## a free-standing (-101) film of 16 cation layers cut from monoclinic (P21/c) Hf0.5Zr0.5O2, Hf and Zr in alternate planes, bare
r²SCAN+rVV10 results
remark: this method missed its lab check
cation interlayer relaxation Δd_7,8 vs. bulk (counted from the surface inward, top and bottom averaged): 0.0 %
cation interlayer relaxation Δd_8,9 vs. bulk (counted from the surface inward, top and bottom averaged): 0.1 %

## an antiparallel bilayer of PtSe2 in AbC AcB stacking, under a vertical pressure of 8 GPa, sites lettered from the bottom, anions in capitals
optB86b-vdW results
remark: not checked against measurements
electrostatic potential difference (vacuum above minus vacuum below): 139.7 mV
interlayer shear phonon frequency with the layers treated as rigid: 31.3 1/cm
out-of-plane rigid-layer mode frequency: 57.1 1/cm
average electrostatic potential at the top-layer atoms relative to the bottom-layer atoms: 121.9 mV

## an O vacancy holding one H in amorphous InGaZnO4 of low density (5.24 g/cm³), charge -1, with H bonded to In at 1.75 Å, and 2.51 Å from the nearest O
r²SCAN results
remark: a learned potential made the glass; this method's wavenumbers just missed their lab check
ω_max of H (harmonic): 1700 1/cm
Bader charge on H: -0.43 e

## electron-induced heterolytic cleavage IrCl(OH) → Ir(OH)⁺ + Cl⁻ in the gas phase
ωB97M-V//ωB97X-D3(BJ) results
remark: not checked against measurements
minimum energy thermochemically required for the reaction at 0 K: 9.14 eV

## a shorted capacitor of tetragonal (P4mm) PbTiO3 (001) between RuO2-ended SrRuO3(001) electrodes, 17 cation planes thick, ending in PbO, at -3% biaxial strain, cubic perovskite SrRuO3 strained to fit the film, abrupt single-domain model
RPBE on r²SCAN+rVV10 geometries results
remark: the same calculation in r2SCAN+rVV10 missed its lab check; sensitive to spin; carriers spilled into the film in r2SCAN+rVV10, so barriers and fields reflect a pinned band edge, not the interface; includes any change in the interface's bonding
ferroelectric modulation of the electron barrier height (polarisation away from minus towards the electrode): 1.79 eV

## a free-standing (111) film of 5 cation layers cut from polar orthorhombic (Pca21) ZrO2, polar axis c, with 3 NH3 taken up on each face per 46 Å² cell
r²SCAN+rVV10 results
remark: not checked against measurements; includes the effect of the field from its faces' net charge
surface excess energy per unit area relative to the parent crystal and gaseous NH₃ at 0 K, averaged over both sides: 0.482 J/m²
total energy referenced to the bulk monoclinic (P21/c) crystal and isolated NH₃ molecules at T = 0 K: 172.5 meV per cation
ΔE per adsorbed NH₃ with respect to the clean film (negative when adsorption is favored): -1.054 eV

## Si(100)-(2×1), with one Cl on each dimer atom, etch step (*Si)SiCl3 + HCl(g) → *SiH + SiCl4(g) (HCl breaking the last Si-Si back bond; once the site has reacted with 2 Cl2; Ge in place of one of the site's Si neighbours), 1.18 nm² cell
HSE06-D3(BJ)//r²SCAN+rVV10 results
remark: r2SCAN+rVV10 missed its lab check on barriers; a barrierless path may exist; a higher saddle may lie on the way; a lower path may exist; includes the strain of a crowded layer; other bonds change too; the saddle covers only a later part of the step
Ea from the initial state of the path: 1.41 eV
ETS relative to the separated reactants: 0.16 eV

## α-Al2O3 (R-3c), H on O's site, charge +1, no free-carrier scattering, 1e20 defects/cm³, 300 K, relaxation-time approximation
r²SCAN + T-matrix and Boltzmann transport results
remark: this method missed its lab check on dopants that give free carriers; the defect's scattering is probably a little low
phonon frequency f_50 at 50% of the accumulated κph: 4.7 THz
MFP below which phonons contribute 50% of the lattice thermal conductivity: 57 nm

## P-doped (11-23)[1-100] symmetric tilt GB in hcp Ru, one solute per 0.83 nm² of boundary area
r²SCAN results
remark: only its sign was checked against measurements; the host has moments that may be an artifact
change in ideal work of separation per segregant atom, Rice-Wang thermodynamic model, segregant at its most favourable site on either fracture surface (negative if embrittling): -1.62 eV
Δ(2γ_int), solute at its most stable site on either fracture surface: -0.31 J/m²

## (101) surface of α-cristobalite SiO₂ with a single-silanol density of 4.9 nm⁻², C atom (in C3H9HfO3; bonded to 3 H and O; one of 3 alike) of the adsorbed product of the step O-H* + Hf(OMe)4 → O-Hf(OMe)3* + MeOH, at a coverage of 0.61/nm²
HSE06 ΔSCF on r²SCAN+rVV10 geometries results
remark: not checked against measurements; the product may have lower forms
shift in carbon 1s binding energy from that of C bonded to 3 H and O in vapor-phase hafnium tetramethoxide: 0.03 eV

## In-Ga-Zn oxide (amorphous, 10:1:1 metal atomic ratio), O atom (bonded to 3 In and 1 Ga; 2.77 Å from the defect) at an O vacancy (charge 0; the missing O was bonded to 4 In; nearest metals In at 1.7 Å, In at 2.3 Å, In at 2.6 Å, In at 2.7 Å and Ga at 3.4 Å)
LAK on r²SCAN geometries results
remark: such values missed their lab check; a learned potential made the glass; it may ionize in a larger cell
C_Q (e²qQ/h) of ¹⁷O: 2.28 MHz

## one Ru atom on free-standing pristine monolayer h-BN, at 2% biaxial tension, where it lands
r²SCAN+rVV10 results
remark: this method missed its lab check
distance from the sheet's mid-plane: 1.77 angstrom